First-principles data

r2SCAN meta-GGA predicts that the (11-20) HfWSi$_2$C$_4$ surface (P3m1) (6.4 Å thick) has a mean nearest-neighbor separation of 1.895 Å, a height difference between the highest and lowest nuclei in the film of 5.567 Å and a shortest interatomic distance of 1.777 Å. r2SCAN+D3(BJ) predicts that a sheet of Sb$_2$Te$_3$ (P-3m1) (layer count 1) has a mean nearest-neighbor separation of 3.025 Å, a thickness t measured between outermost atomic centres of 7.375 Å and a cell parameter a of 4.261 Å. r2SCAN meta-GGA gives the (110) Cs$_2$Pt$_3$Te$_4$ surface (Fmmm) (12.1 Å thick) a mean nearest-neighbor separation of 2.870 Å, a height difference between the highest and lowest nuclei in the film of 9.969 Å and a shortest interatomic distance of 2.518 Å. r2SCAN meta-GGA gives the (10-10) Sc$_3$O surface (R-3c) (4.8 Å thick) a mean nearest-neighbor separation of 2.113 Å, a height difference between the highest and lowest nuclei in the film of 3.709 Å and a shortest interatomic distance of 1.989 Å. r2SCAN meta-GGA predicts that the (110) MnBiO$_4$ surface (I4$_1$/amd) (7.7 Å thick) has a mean nearest-neighbor separation of 1.794 Å, a height difference between the highest and lowest nuclei in the film of 6.892 Å and a shortest interatomic distance of 1.629 Å. r2SCAN meta-GGA predicts that the (11-20) Cu$_2$AsCl surface (P3m1) (8.3 Å thick) has a mean nearest-neighbor separation of 2.248 Å, a height difference between the highest and lowest nuclei in the film of 8.772 Å and a shortest interatomic distance of 2.170 Å. r2SCAN meta-GGA predicts that the (010) ZrTiSi$_4$ surface (P-1) (5.0 Å thick) has a mean nearest-neighbor separation of 2.468 Å, a height difference between the highest and lowest nuclei in the film of 3.926 Å and a shortest interatomic distance of 2.382 Å. r2SCAN meta-GGA predicts that the (100) Sr$_2$Ag$_2$In surface (C2/c) (10.2 Å thick) has a mean nearest-neighbor separation of 2.982 Å, a height difference between the highest and lowest nuclei in the film of 8.381 Å and a shortest interatomic distance of 2.821 Å.